Calculated properties

Co3Cu3Ni2 (P2/m) | PBEsol | density of states within about 0.4 eV of the Fermi level: 1.144 states/eV per atom | spin polarisation near the Fermi level: -65.35 % | largest spin moment on one atom: 1.702 μB | energy of mixing from Co3Ni5 and Co3Cu5 in the P2/m structure: 33.40 meV/atom
Na5H4F (C2/m) | r2SCAN | hole mass (harmonic mean over directions): 1.747 m_e